{"formula": "Hg4TeSe3", "sg": "P-43m", "xc": "r2SCAN+D3(BJ)-ATM", "heat of formation [eV atom⁻¹]": -0.22}
{"formula": "ordered Sr0.5Ca0.5", "sg": "Pm-3m", "xc": "PET-OMAD-S (machine-learned potential)", "G_VRH [GPa]": 8.72, "aggregate Young's modulus Y (VRH) [GPa]": 21.73, "elastic stiffness constant C11 [GPa]": 18.19, "elastic stiffness constant C12 [GPa]": 12.27, "elastic stiffness constant C44 [GPa]": 17.29}
{"formula": "AuCoNi2Sn4", "sg": "P2/m", "xc": "GGA-PBEsol", "atomic volume [Å3/atom]": 17.9}
{"formula": "ThCoPb", "sg": "P-62m", "xc": "AM05", "remark": "doubtful: it includes the strain energy of another functional's geometry", "heat of formation [eV atom⁻¹]": -0.29}
{"formula": "PbTe", "sg": "Fm-3m", "case": "Sb_{Te} center, substituted fraction x = 1/16", "xc": "PET-MAD-S 1.6 (machine-learned potential)", "substitution energy E_sub [eV]": 0.95}
{"formula": "MoNbAs2", "sg": "P-3m1", "case": "(10-10) surface, 11.5 Å film", "xc": "GGA-PBE", "DOS near EF (about ±0.2 eV) [states/eV per atom]": 0.583}
{"formula": "IrSn2", "sg": "Fm-3m", "case": "(111) surface, 14.7 Å film", "xc": "PBE+rVV10L", "DOS near EF (about ±0.2 eV) [states/eV per atom]": 0.601}
{"formula": "KLaC2O6", "sg": "Pmn21", "xc": "SevenNet-0 (machine-learned potential)", "bulk elastic modulus [GPa]": 41}
{"formula": "PbSnSSe", "sg": "R3m", "case": "(11-20) surface, 4.2 Å film", "xc": "GGA-PBEsol", "E_surf [J/m2]": 0.23}
{"formula": "ordered TlCl0.5Br0.5 (11-20)", "sg": "R-3m", "case": "9.1-Å-thick slab", "xc": "r²SCAN", "EA [eV]": 2.40}
{"formula": "wurtzite AlN", "sg": "P6_3mc", "case": "C_{N} center, doped with 5.56% carbon", "xc": "SCAN", "net spin magnetic moment per cell [μB]": 1, "highest spin magnetic moment among all atomic sites [μB]": 0.315}
{"formula": "ordered Hf0.5Zr0.5SiO4", "sg": "I-4m2", "xc": "HSE", "calculated energy band gap [eV]": 6.51}